First-principles data

PET-OMat-S (machine-learned potential) run on ScPd2 (space group Fddd) finished: E_form = -0.84 eV per atom
PET-OMat-S (machine-learned potential) run on rhombohedral SnSi13 (space group #160) finished: E_form = 0.05 eV per atom
r²SCAN run on tetragonal AsVO4 (space group #141) finished: E_form = -1.74 eV per atom
HSE06 run on tetragonal Zn2AgZr (space group #123) (remark: doubtful: it includes the strain energy of another functional's geometry) finished: E_form = -0.09 eV per atom
LDA run on TiMoAl (space group P63/mmc) finished: E_form = -0.28 eV per atom
SevenNet-0 (machine-learned potential) run on rhombohedral HfY2MgO6 (space group #146) finished: E_form = -3.39 eV per atom
PBEsol run on Hf2N (space group Pnnm) finished: E_form = -1.35 eV per atom
PBEsol run on triclinic Sn2ZnMgP3Sb (space group #1) finished: E_form = -0.17 eV per atom
PET-OMat-S (machine-learned potential) run on monoclinic AgPdZn3 (space group #15) finished: E_form = -0.25 eV per atom
HSE06 run on orthorhombic WTiTaSi6 (space group #42) (remark: doubtful: it includes the strain energy of another functional's geometry) finished: E_form = -0.41 eV per atom
HSE06 run on hexagonal SnMgCa (space group #186) (remark: doubtful: it includes the strain energy of another functional's geometry) finished: E_form = -0.56 eV per atom
r²SCAN run on cubic TaInSr2O6 (space group #225) finished: E_form = -2.94 eV per atom
r²SCAN run on Sc6LiCd2Ga3 (space group Immm) finished: E_form = -0.47 eV per atom
LDA run on rhombohedral AlInZn3S6 (space group #160) finished: E_form = -0.88 eV per atom
HSE06 run on trigonal Zr4Ge2CN (space group #164) finished: E_form = -1.10 eV per atom
r²SCAN+D3(BJ) run on cubic CaSrCs2Cl6 (space group #225) (remark: doubtful: it includes the strain energy of another functional's geometry) finished: E_form = -2.68 eV per atom
rVV10 run on monoclinic At2Br (space group #5) finished: E_form = -0.39 eV per atom
WC run on Y4Sc (space group I4/m) (remark: doubtful: it includes the strain energy of another functional's geometry) finished: E_form = 0.06 eV per atom
r²SCAN run on cubic BiLuSr2O6 (space group #225) finished: E_form = -2.60 eV per atom
HSE06 run on tetragonal Ni2InSi2 (space group #139) (remark: doubtful: it includes the strain energy of another functional's geometry) finished: E_form = -0.15 eV per atom
rSCAN run on tetragonal AuSrSi3 (space group #107) (remark: doubtful: it includes the strain energy of another functional's geometry) finished: E_form = -0.35 eV per atom
HSE06 run on tetragonal RhSc4Mg3 (space group #123) finished: E_form = -0.34 eV per atom
LDA run on tetragonal Ta4Si3GeS4 (space group #121) (remark: doubtful: it includes the strain energy of another functional's geometry) finished: E_form = -0.71 eV per atom
PBEsol run on triclinic RbCs3As4H4 (space group #1) (remark: doubtful: it relaxed to a cell whose proportions differ from the given one's by over 8%) finished: E_form = -0.30 eV per atom